DFT results

NaAlPO4F in C2/c, at 300 K | r2SCAN meta-GGA | cubic forces at classical thermal displacements percent of harmonic: 13 | four phonon percent of heat carrying phonons scattering: 13 | tunnelling percent of conductivity: 10